{"formula": "alpha-MoSi2", "sg": "I4/mmm, tetragonal", "case": "indium substituting for molybdenum", "xc": "GGA-PBEsol", "remark": "not checked against measurements", "ΔE^f (hydrostatic, ΔV/V0 = -1.5%) [meV]": 226, "ΔE^f (hydrostatic, ΔV/V0 = +1.5%) [meV]": -227, "change in defect formation energy at -2% biaxial strain in the (001) plane [meV]": 571, "change in defect formation energy at +2% biaxial strain in the (001) plane [meV]": -683, "ΔE^f (σ ∥ [100], ε = -1%) [meV]": 105, "ΔE^f (σ ∥ [100], ε = +1%) [meV]": -125}
{"formula": "diamond cubic Si", "case": "substitutional carbon next to a hydrogen interstitial defect, in its lowest form at each charge", "xc": "HSE", "change in defect formation energy at -1.5% volumetric strain under hydrostatic deformation, charge state 0 [meV]": -98, "change in defect formation energy at +1.5% volumetric strain under hydrostatic deformation, charge state 0 [meV]": 92, "ΔEf at -2% biaxial strain in the (001) plane, lowest-energy defect orientation, q = 0 [meV]": -186, "ΔEf at +2% biaxial strain in the (001) plane, lowest-energy defect orientation, q = 0 [meV]": 134, "strain-induced shift in formation energy for the lowest-energy defect orientation, uniaxial stress along [110], -1% strain, q = 0 [meV]": -94, "strain-induced shift in formation energy for the lowest-energy defect orientation, uniaxial stress along [110], +1% strain, q = 0 [meV]": -24}
{"formula": "monoclinic HfO2", "sg": "P21/c, monoclinic", "case": "bismuth substituting for hafnium, in its lowest form at each charge", "xc": "HSE", "remark": "not checked against measurements", "formation energy relative to the unstrained crystal at -1.5% hydrostatic volume strain, charge +1, Fermi energy at the valence band edge [meV]": 41, "formation energy relative to the unstrained crystal at +1.5% hydrostatic volume strain, charge +1, Fermi energy at the valence band edge [meV]": -66, "change in defect formation energy at -2% biaxial strain in the (001) plane for charge state +1, with the Fermi level at the VBM [meV]": -52, "change in defect formation energy at +2% biaxial strain in the (001) plane for charge state +1, with the Fermi level at the VBM [meV]": -39, "formation energy change ΔE_form at the VBM for defect charge +1 (uniaxial stress ∥ [100], -1% strain) [meV]": -24, "formation energy change ΔE_form at the VBM for defect charge +1 (uniaxial stress ∥ [100], +1% strain) [meV]": 19}
{"formula": "wurtzite AlN", "sg": "P63mc", "case": "Sb on N's site, in its lowest form at each charge", "xc": "HSE", "remark": "not checked against measurements", "change in defect formation energy at -1.5% volumetric strain under hydrostatic deformation, charge state 0 [meV]": 481, "change in defect formation energy at +1.5% volumetric strain under hydrostatic deformation, charge state 0 [meV]": -471, "strain-induced shift in formation energy under -2% in-plane biaxial strain on (001), charge state q = 0 [meV]": 969, "strain-induced shift in formation energy under +2% in-plane biaxial strain on (001), charge state q = 0 [meV]": -967, "strain-induced shift in formation energy for the lowest-energy defect orientation, uniaxial stress along [100], -1% strain, q = 0 [meV]": 169, "strain-induced shift in formation energy for the lowest-energy defect orientation, uniaxial stress along [100], +1% strain, q = 0 [meV]": -175}
{"formula": "cubic Y2O3", "case": "hydrogen interstitial defect next to a hydrogen interstitial defect, in its lowest form at each charge", "xc": "HSE", "remark": "the pair may not be bound; not checked against measurements", "formation energy relative to the unstrained crystal at -1.5% hydrostatic volume strain, charge +2, Fermi energy at the valence band edge [meV]": 82, "formation energy relative to the unstrained crystal at +1.5% hydrostatic volume strain, charge +2, Fermi energy at the valence band edge [meV]": -85, "strain-induced change in formation energy of the defect in charge state +2 with the Fermi level at the valence band maximum, most favourable orientation, (001) biaxial strain of -2% [meV]": 122, "strain-induced change in formation energy of the defect in charge state +2 with the Fermi level at the valence band maximum, most favourable orientation, (001) biaxial strain of +2% [meV]": -92, "E_form(ε = -1%) − E_form(ε = 0), uniaxial σ ∥ [110], q = +2, EF = EV, lowest-energy orientation [meV]": 20, "E_form(ε = +1%) − E_form(ε = 0), uniaxial σ ∥ [110], q = +2, EF = EV, lowest-energy orientation [meV]": -44}
{"formula": "alpha-Al2O3", "sg": "R-3c, rhombohedral", "case": "cadmium substituting for aluminum, in its lowest form at each charge", "xc": "HSE", "remark": "the supercell may bias an open shell's anisotropy; not checked against measurements", "formation energy relative to the unstrained crystal at -1.5% hydrostatic volume strain, charge +1, Fermi energy at the valence band edge [meV]": 258, "formation energy relative to the unstrained crystal at +1.5% hydrostatic volume strain, charge +1, Fermi energy at the valence band edge [meV]": -252, "change in defect formation energy at -2% biaxial strain in the (001) plane for charge state +1, with the Fermi level at the VBM [meV]": 614, "change in defect formation energy at +2% biaxial strain in the (001) plane for charge state +1, with the Fermi level at the VBM [meV]": -410, "E_form(ε = -1%) − E_form(ε = 0), uniaxial σ ∥ [100], q = +1, EF = EV, lowest-energy orientation [meV]": 109, "E_form(ε = +1%) − E_form(ε = 0), uniaxial σ ∥ [100], q = +1, EF = EV, lowest-energy orientation [meV]": -70}
{"formula": "zinc blende ZnS", "case": "hydrogen interstitial defect next to a hydrogen interstitial defect, in its lowest form at each charge", "xc": "HSE", "remark": "not checked against measurements", "change in defect formation energy at -1.5% volumetric strain under hydrostatic deformation, charge state 0 [meV]": 48, "change in defect formation energy at +1.5% volumetric strain under hydrostatic deformation, charge state 0 [meV]": -46, "ΔEf at -2% biaxial strain in the (001) plane, lowest-energy defect orientation, q = 0 [meV]": 53, "ΔEf at +2% biaxial strain in the (001) plane, lowest-energy defect orientation, q = 0 [meV]": -58, "strain-induced shift in formation energy for the lowest-energy defect orientation, uniaxial stress along [110], -1% strain, q = 0 [meV]": 11, "strain-induced shift in formation energy for the lowest-energy defect orientation, uniaxial stress along [110], +1% strain, q = 0 [meV]": -17}
{"formula": "4H-SiC", "case": "rhodium substituting for silicon, in its lowest form at each charge", "xc": "HSE", "remark": "not checked against measurements", "formation energy relative to the unstrained crystal at -1.5% hydrostatic volume strain, charge +1, Fermi energy at the valence band edge [meV]": 91, "formation energy relative to the unstrained crystal at +1.5% hydrostatic volume strain, charge +1, Fermi energy at the valence band edge [meV]": -87, "change in defect formation energy at -2% biaxial strain in the (001) plane for charge state +1, with the Fermi level at the VBM [meV]": 292, "change in defect formation energy at +2% biaxial strain in the (001) plane for charge state +1, with the Fermi level at the VBM [meV]": -117, "E_form(ε = -1%) − E_form(ε = 0), uniaxial σ ∥ [100], q = +1, EF = EV, lowest-energy orientation [meV]": 108, "E_form(ε = +1%) − E_form(ε = 0), uniaxial σ ∥ [100], q = +1, EF = EV, lowest-energy orientation [meV]": -7}
{"formula": "zinc blende Si0.5Ge0.5", "case": "phosphorus substituting for germanium, an ordered alloy, in its lowest form at each charge", "xc": "HSE", "remark": "not checked against measurements", "formation energy relative to the unstrained crystal at -1.5% hydrostatic volume strain, charge +1, Fermi energy at the valence band edge [meV]": -44, "formation energy relative to the unstrained crystal at +1.5% hydrostatic volume strain, charge +1, Fermi energy at the valence band edge [meV]": 42, "change in defect formation energy at -2% biaxial strain in the (001) plane for charge state +1, with the Fermi level at the VBM [meV]": 20, "change in defect formation energy at +2% biaxial strain in the (001) plane for charge state +1, with the Fermi level at the VBM [meV]": 242, "formation energy change ΔE_form at the VBM for defect charge +1 (uniaxial stress ∥ [110], -1% strain) [meV]": 53, "formation energy change ΔE_form at the VBM for defect charge +1 (uniaxial stress ∥ [110], +1% strain) [meV]": 59}
{"formula": "baddeleyite (ZrO2)", "case": "chlorine substituting for oxygen next to the oxygen self-interstitial, in its lowest form at each charge", "xc": "HSE", "remark": "not checked against measurements", "formation energy relative to the unstrained crystal at -1.5% hydrostatic volume strain, charge -1, Fermi energy at the valence band edge [meV]": 153, "formation energy relative to the unstrained crystal at +1.5% hydrostatic volume strain, charge -1, Fermi energy at the valence band edge [meV]": -124, "change in defect formation energy at -2% biaxial strain in the (001) plane for charge state -1, with the Fermi level at the VBM [meV]": 396, "change in defect formation energy at +2% biaxial strain in the (001) plane for charge state -1, with the Fermi level at the VBM [meV]": -241, "formation energy change ΔE_form at the VBM for defect charge -1 (uniaxial stress ∥ [100], -1% strain) [meV]": 20, "formation energy change ΔE_form at the VBM for defect charge -1 (uniaxial stress ∥ [100], +1% strain) [meV]": -13}
{"formula": "rock salt TaC", "sg": "Fm-3m, cubic", "case": "vanadium substituting for tantalum", "xc": "GGA-PBEsol", "remark": "not checked against measurements", "ΔE^f (hydrostatic, ΔV/V0 = -1.5%) [meV]": -115, "ΔE^f (hydrostatic, ΔV/V0 = +1.5%) [meV]": 107, "change in defect formation energy at -2% biaxial strain in the (001) plane [meV]": -300, "change in defect formation energy at +2% biaxial strain in the (001) plane [meV]": 202, "ΔE^f (σ ∥ [100], ε = -1%) [meV]": -60, "ΔE^f (σ ∥ [100], ε = +1%) [meV]": 47}
{"formula": "B2 NiAl", "sg": "Pm-3m", "case": "Mg on Al's site", "xc": "GGA-PBEsol", "remark": "not checked against measurements", "ΔE^f (hydrostatic, ΔV/V0 = -1.5%) [meV]": 51, "ΔE^f (hydrostatic, ΔV/V0 = +1.5%) [meV]": -51, "change in defect formation energy at -2% biaxial strain in the (001) plane [meV]": 46, "change in defect formation energy at +2% biaxial strain in the (001) plane [meV]": -46, "ΔE^f (σ ∥ [100], ε = -1%) [meV]": 7, "ΔE^f (σ ∥ [100], ε = +1%) [meV]": -7}